DFT results

[PBEsol] monoclinic Sr5Se3STe in Cm (remark: doubtful): electron effective mass m* = 0.37 m0
[PBEsol+SOC] tetragonal Mn2Sn in I4/mmm: density of electronic states g(E) within roughly 0.2 eV on either side of the Fermi level = 1.104 states/eV per atom, largest local spin magnetic moment μ_spin = 2.091 Bohr magnetons, maximum absolute m_orb over all atomic sites = 0.004 Bohr magnetons